First-principles data

We ran PET-OMat-S (machine-learned potential) on the V(Zn)⁰ defect (next to 4 Al, 4 Ta and 4 Zn) in Ta₂Zn₃Al₃ (Pmmm) (relative to the pure elements, supercell of 32 atoms) and found that its formation energy is 1.3 eV.
When the V(Ti)⁰ defect (site 2 of 7) in Ti₁₃Co₂ (P1̄) (30-atom cell, Ti-rich growth conditions) is calculated with r2SCAN+rVV10, the formation energy is 1.3 eV.